Simulation summary

At the PBE level, a neutral Cd monovacancy (site 3 of 3) in ZnCd<sub>5</sub>Se<sub>6</sub> in No. 146 (24-atom cell) (remark: doubtful: the moment doesn't fit the electron count, so bands are partly filled on this k-mesh) shows a total magnetic moment per cell of 1.477 μ_B and a largest local magnetic moment (spin contribution) of 0.175 μ_B.
At the SevenNet-l3i5 (machine-learned potential) level, a neutral Ti monovacancy (site 2 of 4) in Ti<sub>7</sub>ZrN<sub>4</sub> in No. 38 (24-atom cell, from the pure elements) shows an energy of formation of 2.76 eV.
According to PBEsol, Tl<sub>2</sub>Rb<sub>2</sub>BrCl<sub>5</sub> in No. 107 has a cell volume per atom of 34.8 A^3/atom.
At the PBE0@PBE level, H on the O site in α-quartz silicon dioxide (1 in 18) shows a theoretical largest spacing between adjacent energy levels near the Fermi level of 3.528 eV, a theoretical energy of the lowest unoccupied state relative to the highest occupied state of 3.335 eV, a total magnetic moment per cell of 1 μ_B and a largest local magnetic moment (spin contribution) of 0.284 μ_B. As measured, undoped SiO2 (α-quartz, P3121) has a band gap of 8.9 eV.
At the PBE level, the Al<sub>2</sub>Ga<sub>3</sub>P<sub>3</sub>As<sub>2</sub> (100) surface in No. 44 (3.9 Å film) (remark: doubtful: it includes the strain energy of another functional's geometry) shows a surface energy per unit area of 0.61 J m-2.
At the PBE level, SnSc<sub>3</sub>C in No. 221 shows a cell volume per atom of 18.7 A^3/atom.
According to PBEsol, a neutral Mg monovacancy in Zn<sub>2</sub>MgS<sub>3</sub> in No. 156 (24-atom cell) (remark: doubtful: the moment doesn't fit the electron count, so bands are partly filled on this k-mesh) has a theoretical largest spacing between adjacent energy levels near the Fermi level of 2.113 eV and a theoretical energy of the lowest unoccupied state relative to the highest occupied state of 0.000 eV.
At the PBE level, the (110) surface of LiPd2Cu in Fm-3m (10.6 Å film) shows a vacuum work function of 4.56 eV.